DFT results

HSE06 hybrid DFT run on InNb2 [#139], tantalum dopant on a niobium site (TaNb), 1 in 18 finished: substitution energy E_sub = 0.15 eV
DFT (PBEsol) run on WDyB4 [#55] finished: ΔE_f = -0.64 eV per atom
r2SCAN meta-GGA run on Sc2S3 [#15], (010) surface plane, 21.7 Å film finished: IP = 5.92 eV
r2SCAN+rVV10 run on Zn4MnZr [#216], neutral antisite manganese on the zinc sublattice (MnZn), 24-atom cell, from the pure elements (remark: doubtful: it includes the strain energy of another functional's geometry) finished: formation energy = -0.25 eV
DFT (PBEsol) run on AlGaMn4, (100) thin film, about 8 Å thick ({110} on the underlying tetragonal axes) (remark: doubtful) finished: a-axis length = 3.892 angstrom, unit-cell parameter b = 8.904 angstrom, average nearest-neighbor distance = 2.340 angstrom, out-of-plane distance between the outermost atoms = 6.450 angstrom
DFT (PBEsol) run on BaScCuSe3 [P21/m], (010) surface, 8.0 Å film finished: E_surf = 0.59 J/m^2
r2SCAN meta-GGA run on GaAlBP3 [P3m1] finished: a-axis length = 3.649 angstrom, c lattice constant = 9.103 angstrom
DFT (PBEsol) run on A15 Mo3Sn [Pm-3n], Ta substituting for Mo, 1 in 24 finished: density of states within about 0.4 eV of the Fermi energy = 0.568 states/eV per atom
r2SCAN meta-GGA run on TiZr2Hf2N5 [#107], (110) surface plane, 4.5 Å film finished: work function Φ = 2.70 eV
HISS run on Ga3AgAu4Sr2 [#21], tin dopant on a gallium site (SnGa) (4-fold site), 1 in 9 finished: density of states within about 0.4 eV of the Fermi energy = 0.349 states/eV per atom
r2SCAN meta-GGA run on Co5B2Si [#69], iridium dopant on a cobalt site (IrCo) (3-fold site), 1 in 20 finished: density of states within about 0.4 eV of the Fermi energy = 0.482 states/eV per atom, electron spin polarization in an energy window around E_F = -25.96 %, total magnetization of the cell = 21.31 μ_B, highest spin moment of any atom = 1.311 μ_B
r2SCAN meta-GGA run on La3RhSe2 [I4/mmm] finished: ΔE_f = -1.74 eV per atom
HSE06 hybrid DFT run on MoRh4Pt4 [I4/mmm], (100) surface, 4.1 Å film finished: computed energy band gap = 0.00 eV
r2SCAN+SOC run on ZnRh3La2Si4 [#115], neutral antisite zinc on the silicon sublattice (ZnSi) (site 1 of 3), 40-atom cell, from the pure elements (remark: doubtful: it includes the strain energy of another functional's geometry) finished: formation energy = 1.01 eV
r2SCAN meta-GGA run on InZrHf2C [#123], neutral hydrogen at an interstitial site (H_i), 30-atom cell finished: density of states within about 0.4 eV of the Fermi energy = 0.465 states/eV per atom
HSE06 hybrid DFT run on LaIr [P63/mmc], (10-10) surface, 3.8 Å film finished: density of states within about 0.2 eV of the Fermi energy = 0.596 states/eV per atom
r2SCAN+D3(BJ)-ATM run on Al2Ga4AsSb5 [#5] (remark: doubtful) finished: electron effective mass m* = 0.06 m0
DFT (PBEsol) run on AlIn3ScN5 [#44] finished: lowest optical phonon frequency at Γ (imaginary shown as negative) = 79.22 cm^-1
DFT (PBEsol) run on CuYMg [#12], cadmium dopant on a magnesium site (CdMg), 1 in 12 finished: substitution energy E_sub = -0.40 eV
HISS run on InPd4Sc2Y [#166] finished: density of states within about 0.4 eV of the Fermi energy = 0.438 states/eV per atom
HSEsol run on Nb5Ba2O9 [#123], sodium dopant on a barium site (NaBa), 1 in 4 finished: density of states within about 0.4 eV of the Fermi energy = 0.113 states/eV per atom
r2SCAN meta-GGA run on Zn2CdMg3S6 [#160], phosphorus dopant on a sulfur site (PS) (site 5 of 6), 1 in 18 (remark: doubtful: the moment doesn't fit the electron count, so bands are partly filled on this k-mesh) finished: total magnetization of the cell = 0.750 μ_B, highest spin moment of any atom = 0.243 μ_B
DFT-LDA run on Co2La5Ge [#69], neutral germanium vacancy (VGe), 32-atom cell, from the pure elements (remark: doubtful: it includes the strain energy of another functional's geometry) finished: formation energy = 2.35 eV
HSE06 hybrid DFT run on GaInCu2O4 [#44], tin dopant on an indium site (SnIn), 1 in 4 finished: computed gap between the highest occupied and lowest unoccupied levels = 0.000 eV
HSE06 hybrid DFT run on Al2GeO5 [Cmcm], (001) surface, 9.4 Å film finished: electron affinity χ = 3.42 eV
r2SCAN meta-GGA run on Ba2MnS3 [Pnma], neutral Mn vacancy, 48-atom cell (remark: not the ground state) finished: total magnetization of the cell = 33 μ_B, highest spin moment of any atom = 4.270 μ_B
HISS run on MgZnO2 [P4/nmm], (100) surface, 4.5 Å film finished: IP = 5.50 eV
PET-OMat-S+D3(BJ) (machine-learned potential) run on Ga3Al3P4As2 [P-4m2], Hg substituting for Ga (next to 4 As), 1 in 12 finished: substitution energy E_sub = 1.58 eV
r2SCAN meta-GGA run on fluorite-type Sn2Pt, gallium dopant on a platinum site (GaPt), 1 in 8 (remark: doubtful) finished: density of states within about 0.4 eV of the Fermi energy = 0.404 states/eV per atom
r2SCAN+SOC run on Ba2Au6Ge3 [P-62m], (10-10) surface, 13.6 Å film (remark: doubtful) finished: density of states within about 0.2 eV of the Fermi energy = 0.397 states/eV per atom
MACE-MPA-0 (machine-learned potential) run on Ga2Co3Fe [#164] finished: arithmetic mean of the Voigt and Reuss shear moduli = 88.19 GPa, VRH Young's modulus = 229.8 GPa, C11 = 346.8 GPa, C12 = 137.9 GPa, C13 = 106.8 GPa, C33 = 354.9 GPa
HSE12s run on WNbTiN3 [#174], neutral tungsten vacancy (VW), 36-atom cell (remark: doubtful: the average over energy may be far from the value at the Fermi level itself, and can even change the other way) finished: density of states within about 0.4 eV of the Fermi energy = 0.115 states/eV per atom